Simulation summary

Experiment gives CdGeP2 (I-42d) a formation enthalpy of -97.2 kJ/mol. According to LAK, chalcopyrite CdGeP2 (remark: doubtful: it includes the strain energy of another functional's geometry) has an E_f of -0.2 eV per atom. According to HSE, Sn3NO4F3 (No. 146) (remark: doubtful: it includes the strain energy of another functional's geometry) has an E_f of -1.3 eV per atom. At the rMS-RPBEl level, Mo2Ru (No. 139) shows an E_f of 0.2 eV per atom. At the HSE level, Cd2Mg3ZnO6 (No. 1) shows an E_f of -1.9 eV per atom.